Calculated properties

C4 Mo1 Si3 (P3m1), under +2.25% shear between [11-20] and [1-100]
functional: PET-OMat-S (machine-learned potential)
energy relative to the unstrained cell: 2.146 meV/atom
shear stress: 2.818 GPa

Al1 Ga1 Pt1 (R-3m)
functional: PBEsol
formation energy: -0.73 eV/atom

Th5Sb3 (P63/mcm)
functional: PBEsol
volume: 29.4 Å³/atom

C3 Nb1 Ta1 W1 (P3m1)
functional: rSCAN
remark: doubtful: the k-mesh, or the interpolation on it, may be too coarse
density of states within about 0.2 eV of the Fermi level: 0.393 states/eV per atom